Simulation summary

[PBEsol ΔSCF on r²SCAN+rVV10 geometries] clean β-Ga₂O₃(010) surface, surface Ga atom (bonded to 3 O, and to Cl of the adsorbate; 0.1 Å below the adsorbate-free surface's top heavy atom; Ga-O 1.80 to 1.88 Å, Ga-adsorbate Cl 2.27 Å) beside reacted SiHCl3 (split into Cl2HSi (on Ga and O) and Cl (on Ga)), coverage 0.73 per nm² (remark: its lab check passed, but had no case like this; the surface is metastable, as it has a lower form; its calibration, in a metal, may not carry over; other products may be lower): Ga 2p3/2 core ionization energy (relative to the vacuum level of the surface with no adsorbate, calibrated using one experimental peak) = 1123.86 eV